Calculated properties

Formula; Space group; System; Method; out-of-plane strain normal to (0001) [%]
zirconium rhodium aluminum antimonide (Zr2Rh4AlSb); R-3m; +2% biaxial strain in the (0001) plane; r2SCAN meta-GGA; -2.262